Ta(cyclo[CCHCHCHCH]) adsorbed on Al-terminated Al3Ta(110) by rev-vdW-DF2 -> shortest bond between an Ta atom of the adsorbate and an Ta atom of the surface 2.65 angstrom, nearest-neighbour Ta_ads–Al_surf distance 2.70 angstrom, nearest-neighbour C_ads–Al_surf distance 2.01 angstrom, longest Ta-C bond length in the adsorbate 2.48 angstrom, d_max(C-C) within the adsorbate 1.45 angstrom